Simulation summary

Within r²SCAN+D3(BJ)-ATM, an ultrathin sheet of monoclinic Br₂NbSe₂ (space group C2/m) (thickness 1 layer) is found to have an electron band mass of 0.94 mₑ.
The (110) surface of TaPt2Si3 (space group Pmc21) (10.0 Å film) was studied in r2SCAN, where its calculated band gap equals 0.00 eV.